Q: What does rev-vdW-DF2 give for γ-CuBr (F-43m) (+3% biaxial strain in the (001) plane, other dimensions held)?
A: The minimum optical phonon frequency ω_min at the Γ point (imaginary modes negative) is 101.6 cm^-1.

Q: What does PBE give for SrCaF4 (R-3m) (-1.5% biaxial strain in the (0001) plane)?
A: The minimum optical phonon frequency ω_min at the Γ point (imaginary modes negative) is 116.2 cm^-1.

Q: What does PW91 give for Ge5C3 (P-43m)?
A: The minimum optical phonon frequency ω_min at the Γ point (imaginary modes negative) is 136.7 cm^-1.

Q: What does PBE give for La2CuAl (P4/mmm)?
A: The minimum optical phonon frequency ω_min at the Γ point (imaginary modes negative) is 74.62 cm^-1.

Q: What does PET-OMat-S (machine-learned potential) give for Sr₂GaVO₆ (P4/mmm)?
A: The minimum optical phonon frequency ω_min at the Γ point (imaginary modes negative) is -332.6 cm^-1.

Q: What does GFN1-xTB (tight binding) give for CaF2-type nickel disilicide?
A: The minimum optical phonon frequency ω_min at the Γ point (imaginary modes negative) is 175.4 cm^-1.

Task: estimate the PBEsol result for beta-MoSi2 (P6222) (+3% biaxial strain in the (0001) plane).
Answer: minimum optical phonon frequency ω_min at the Γ point (imaginary modes negative) 187.4 cm^-1

Q: What does PBE give for a two-dimensional (2D) nanosheet of HfSSe (+0.8% biaxial strain in its plane)?
A: The minimum optical phonon frequency ω_min at the Γ point (imaginary modes negative) is 106.4 cm^-1.

Q: What does MACE-MPA-0+D3(BJ) (machine-learned potential) give for SnSi₂CO₈ (C2)?
A: The minimum optical phonon frequency ω_min at the Γ point (imaginary modes negative) is 118.7 cm^-1.

Q: What does PBE give for ordered Mg₀.₅Zn₀.₅O (P4/mmm) (-2.4% uniaxial strain along [110])?
A: The minimum optical phonon frequency ω_min at the Γ point (imaginary modes negative) is 166.1 cm^-1 and the direction-averaged optical dielectric constant is 4.278.

Task: estimate the PET-OMat-S (machine-learned potential) result for YbPd₂Pb₂ (I4/mmm) (remark: doubtful: it relaxed to a cell whose proportions differ from the given one's by over 8%).
Answer: minimum optical phonon frequency ω_min at the Γ point (imaginary modes negative) -54.35 cm^-1

Task: estimate the SevenNet-l3i5 (machine-learned potential) result for Zr6CAs5 (C2/m).
Answer: minimum optical phonon frequency ω_min at the Γ point (imaginary modes negative) 57.53 cm^-1